Mg3Rh4Al in Im-3m was studied in DFT-r2SCAN, where its shear modulus equals 83 GPa and its Young's modulus equals 210 GPa.
AgMgInSe3 in C2221 was studied in r²SCAN+rVV10, where its volume equals 27 Å³/atom.
Within DFT-r2SCAN, La2Pt4Cu3 in Cmce is found to have a density of 12.81 g/cm³, an energy above competing phases of 74 meV/atom, a cohesive energy of 5.43 eV/atom and a states at Fermi level of 0.36 per eV per atom.
Within DFT-r2SCAN, Sc2Cu5Ga3 in R-3m is found to have a volume of 15 Å³/atom.
Within DFT-HSE06, ordered LiGa0.5Al0.5Te2 in I-4 (window: 150 450) is found to have a scattering efficiency of the strongest Raman line between 150 and 450 cm⁻¹ in HSE06 of 66.5 10⁻⁹ per cm and steradian, a scattering efficiency of all the Raman lines between 150 and 450 cm⁻¹, longitudinal ones aside, in HSE06 of 310.6 10⁻⁹ per cm and steradian, a share of the strongest Raman line between 150 and 450 cm⁻¹ in the spectrum's area, in HSE06 of 2 % and a highest vibration at Γ, without the longitudinal shift, in HSE06 of 323 cm⁻¹.
Within DFT-r2SCAN, the L12 PtCu3 (110) surface is found to have a surface energy of 1.9 J/m2.
Within DFT-HSE06, AgCd3InS5 in P1 is found to have a computed least direct gap of 1.82 eV and a computed band gap with spin-orbit coupling of 1.81 eV.
Within DFT-r2SCAN, Y3Pd2Au3 in P4/mmm is found to have a formation energy of -0.9 eV/atom.
K2Ga2Sb2O7 in P-3 was studied in DD-r²SCANH with spin-orbit coupling, where its computed band gap equals 5.8 eV.
Pr3In2Sn3 in Cmcm was studied in DFT-r2SCAN, where its product of λ and the phonons' mean square energy equals 39.5 meV² and its logarithmic mean energy of the phonons that couple in r2SCAN equals 10.7 meV.
Within phonons alone in r²SCAN, at 300 K, NiPt3Si4 in P21/m is found to have a mean free path of electrons at 300 K of 7.9 nm.
Within DFT-HSE06, SrCa2(PO4)2 in R-3 is found to have an electronic permittivity of 2.88, a lowest optical vibration at Γ of 85 cm⁻¹ and a highest vibration at Γ, with the longitudinal shift of 1176 cm⁻¹.